Task: estimate the SevenNet-l3i5 (machine-learned potential) result for alpha-tin monoxide (P4/nmm) (remark: doubtful: it includes the strain energy of another functional's geometry).
Answer: energy difference ΔE with respect to the Cmc21 phase -116.0 meV atom⁻¹